Computed values

bare TiN(100), reaction NiCp2 → Ni(C5H5)* + C5H5* (NiCp2 = bis(cyclopentadienyl)nickel) at a full inhibitor layer of aniline (bound by aniline → C6H6N* + ½ H2; 4.5 per nm²), 1.78 nm² cell by rev-vdW-DF2//r2SCAN+rVV10 (remark: not checked against measurements; from a constrained structure, not a true saddle) => transition-state energy (relative to the separated reactants) 7.46 eV, shift of the transition-state energy by the inhibitor (inhibited less uninhibited surface, each at its best site) 8.97 eV
clean W(110) surface, reaction Hf(OiPr)4 → Hf(OiPr)3* + OiPr* (Hf(OiPr)4 = tetraisopropoxohafnium) at a full inhibitor layer of aniline (bound by aniline → C6H6N* + ½ H2; 2.7 per nm²), 1.48 nm² cell by rev-vdW-DF2//r2SCAN+rVV10 (remark: not checked against measurements) => transition-state energy (relative to the separated reactants) 0.46 eV, activation barrier (from the adsorbed state) 1.64 eV, shift of the transition-state energy by the inhibitor (inhibited less uninhibited surface, each at its best site) 3.36 eV, reaction energy (from the separated reactants to the adsorbed products) -0.34 eV
cobaltocene-exposed amorphous Al2O3 (7.2 OH·nm⁻²) carrying O-Co(C5H5)* from reaction with O-H*, with CpH released, reaction Co(C5H5)* + H2 → CoH* + CpH, 1.11 nm² cell by optB88-vdW//r2SCAN+rVV10 (remark: not checked against measurements; a spin crossing wasn't calculated; its electronic state is in doubt; one patch of a glass that a learned potential made; the precursor's own reaction is doubtful; the reference surface isn't in its lowest form; the reference surface relaxed to a lower form; the slab has a lower form; the surface rearranged as it relaxed) => transition-state energy (relative to the separated reactants) 0.22 eV
Ru(0001), with a full layer of H in fcc hollows, reaction HfCp(NMe2)3 → Hf(C5H5)(NMe2)2* + NMe2* (HfCp(NMe2)3 = (cyclopentadienyl)tris(dimethylamido)hafnium), 1.01 nm² cell by rev-vdW-DF2//r2SCAN+rVV10 (remark: r2SCAN+rVV10 missed its lab check on barriers; an approximate top, which may be no true saddle; crowded by its periodic images) => transition-state energy (relative to the separated reactants) 0.68 eV